compound & symmetry & theory & remark & energy of mixing from HgAl2Te4 and HgIn2Te4 in the I-4 structure [meV/atom] \\
\hline
HgAlInTe$_4$ & No. 5 & PBE+D3(BJ) & doubtful: it includes the strain energy of another functional's geometry & -4.804 \\